Simulation summary

α-cristobalite SiO2(101) with 4.9 single silanols per nm², surface O atom (bonded to Si, and to Si of the adsorbate; level with the adsorbate-free surface's top heavy atom) beside the adsorbed product of the step O-SiMe2(NMe2)* + N2H4 → O-SiMe2(NHNH2)* + HNMe2 (earlier: SiMe2(NMe2)2 binds at O-H and loses NMe2 as HNMe2), coverage 0.61 per nm²; r²SCAN+rVV10 (remark: the product may have lower forms); bond length O-Si: 1.60 Å; bond length O-Si (to the adsorbate): 1.64 Å
Si(100)-(2×1) with the dangling bond of every dimer atom saturated by one H, O atom (bonded to 2 Si of the surface; accepting an H bond from O) of reacted H2O2 (split into O (on Si) and H2O (with no bond to the surface)), coverage 0.85 per nm²; r²SCAN+rVV10 (remark: other products may be lower); bond length O-Si (to the surface): 1.67 Å; hydrogen-bond length from H to its acceptor (accepted from O): 1.96 Å; height above the adsorbate-free surface's top heavy atom: 0.7 Å